{"compound": "Ca3Mg2Cu2Sb4", "space_group": "P-3m1", "method": "r2SCAN+rVV10 shifted to the HSE06 gap", "theoretical absorption onset relative to the band gap [eV]": 1.18, "photon energy at which the direct absorption coefficient reaches 10 μm⁻¹ [eV]": 2.28, "589 nm absorption coefficient due to k-conserving transitions [per μm]": 3.7, "maximum theoretical PV efficiency for a 0.5-micrometer-thick absorber (direct absorption only) [%]": 5.8}
{"compound": "MgAs2Te4", "space_group": "R-3m", "method": "r2SCAN+rVV10 shifted to the HSE06 gap", "theoretical absorption onset relative to the band gap [eV]": 0.18, "photon energy at which the direct absorption coefficient reaches 10 μm⁻¹ [eV]": 1.44, "589 nm absorption coefficient due to k-conserving transitions [per μm]": 72, "maximum theoretical PV efficiency for a 0.5-micrometer-thick absorber (direct absorption only) [%]": 26.6}
{"compound": "LiAuCl4", "space_group": "C2/c", "method": "r2SCAN+rVV10 shifted to the HSE06 gap", "theoretical absorption onset relative to the band gap [eV]": 0.21, "photon energy at which the direct absorption coefficient reaches 10 μm⁻¹ [eV]": 3.10, "589 nm absorption coefficient due to k-conserving transitions [per μm]": 0.00, "maximum theoretical PV efficiency for a 0.5-micrometer-thick absorber (direct absorption only) [%]": 6.6}
{"compound": "TlPaSe3", "space_group": "R-3", "method": "r2SCAN+rVV10 shifted to the HSE06 gap", "theoretical absorption onset relative to the band gap [eV]": 0.20, "photon energy at which the direct absorption coefficient reaches 10 μm⁻¹ [eV]": 2.16, "589 nm absorption coefficient due to k-conserving transitions [per μm]": 8.5, "maximum theoretical PV efficiency for a 0.5-micrometer-thick absorber (direct absorption only) [%]": 25.9}